Formula; Symmetry; Method; Result
Y12Cu5Sn; #71; r²SCAN; "Js 0.019 T; DOS spin polarization at EF 4 %"
AgZrSnS4; Imma; r²SCAN; "stiffness coefficient c44 22.0 GPa; stiffness coefficient c55 31.8 GPa; stiffness coefficient c66 14.7 GPa"